Computed values

According to RPBE, the H interstitial (H_i) in 2H-moly disulfide (2H polytype, at the measured lattice, charge +1, C3v symmetry, local vibrational mode: the highest of 2, mainly a stretch of S-H) has a harmonic wavenumber ν̃ of 2377 cm-1.